DFT results

VNb3 (Fm-3m) by MACE-MPA-0 (machine-learned potential) (remark: without LO-TO splitting) → highest zone-center phonon 202 cm-1
CuAlF6 (R-3) by HSE06 (remark: without LO-TO splitting) → highest zone-center phonon 657 cm-1